First-principles data

Compound & Space group & Theory & Remark & Result \\
\hline
Cs2S5 & P2_12_12_1, orthorhombic & r2SCAN+rVV10 and r2SCAN & signs depend on the cell's orientation & piezoelectric stress coefficient (e14) -0.04 C/m²; piezoelectric stress coefficient (e25) 0.08 C/m²; piezoelectric stress coefficient (e36) -0.02 C/m² \\
Na4MgGe2Se6 & C2, monoclinic & DFT-r2SCAN & signs depend on the cell's orientation & piezoelectric stress coefficient (e14) -0.03 C/m²; piezoelectric stress coefficient (e16) -0.07 C/m²; piezoelectric stress coefficient (e21) 0.01 C/m²; piezoelectric stress coefficient (e22) -0.04 C/m²; piezoelectric stress coefficient (e23) 0.04 C/m²; piezoelectric stress coefficient (e25) 0.03 C/m² \\